Simulation summary

formula, system, functional, remark, mixing enthalpy ΔH_mix with respect to Ge5SiP6 and Ge5CP6 in the same 2D structure [meV atom⁻¹]
Ge10SiCP12, 2D sheet, SevenNet-l3i5 (machine-learned potential), doubtful: the reference from which the result counts may be unsound, -5.848